Computed values

formula & system & functional & remark & thermochemical threshold energy at 0 K [eV] \\
\hline
the gas-phase dissociative electron attachment e⁻ + C3H6 → allyl + H⁻ & parent molecule: propene, allyl: allyl radical & r2SCAN-D4//ωB97X-D3(BJ) & not checked against measurements & 2.74 \\
gas-phase dissociative ionization e⁻ + CF3OCF=CF2 → CF3O⁺ (much stretched) + C2F3 + 2 e⁻ & parent molecule: perfluoro(methyl vinyl ether) & PBE0-D3(BJ)//ωB97X-D3(BJ) & DFT may falsely share the charge between the ion's pieces & 17.37 \\
the gas-phase dissociative electron attachment e⁻ + Se(NH2) → Se + NH2⁻ & - & ωB97M-V//ωB97X-D3(BJ) & not checked against measurements & 2.08 \\
the gas-phase dissociative ionization e⁻ + SiH2(SMe2) → SiH(SMe2) + H⁺ + 2 e⁻ & - & ωB97M-V//ωB97X-D3(BJ) & not checked against measurements & 16.75 \\
gas-phase ion-pair formation e⁻ + Cu(acac)(N2) → Cu(acac)⁻ + N2⁺ + e⁻ & acac: acetylacetonato & r2SCAN-D4//ωB97X-D3(BJ) & not checked against measurements & 16.20 \\
gas-phase DI process e⁻ + CH$_{3}$CF$_{2}$CH$_{3}$ → 2e⁻ + CH$_{3}$CF$_{2}$⁺ + CH$_{3}$ & parent molecule: 2,2-difluoropropane & PBE0-D3(BJ)//ωB97X-D3(BJ) & - & 11.66 \\
the gas-phase dissociative ionization e⁻ + CrO2(NH2)2 → CrO2(NH2)⁺ + NH2 + 2 e⁻ & - & r2SCAN-D4//ωB97X-D3(BJ) & not checked against measurements; a structure keeps a stray imaginary mode & 12.27 \\
the gas-phase ion-pair formation e⁻ + Me2NNH2 → (CH3)2NNH⁺ + H⁻ + e⁻ & parent molecule: 1,1-dimethylhydrazine & B2GP-PLYP-D3(BJ)//ωB97X-D3(BJ) & not checked against measurements & 9.28 \\
the gas-phase dissociative ionization e⁻ + RhCp(C4H6) → Rh(C4H6) + Cp⁺ + 2 e⁻ & ligand: butadiene & B2GP-PLYP-D3(BJ)//ωB97X-D3(BJ) & not checked against measurements & 13.00 \\
gas-phase electron-impact reaction e + SnO(OH)$_{2}$ → SnO(OH)⁺ + OH + 2e with rearrangement of the cation & - & CCSD(T)//ωB97X-D3(BJ) & not checked against measurements & 11.92 \\
dissociative electron capture by gaseous NH$_{2}$F to give NHF + H⁻ & - & r2SCAN-D4//ωB97X-D3(BJ) & not checked against measurements & 2.92 \\
the gas-phase ion-pair formation e⁻ + NiHF → NiH⁺ + F⁻ + e⁻ & - & r2SCAN-D4//ωB97X-D3(BJ) & not checked against measurements & 9.80 \\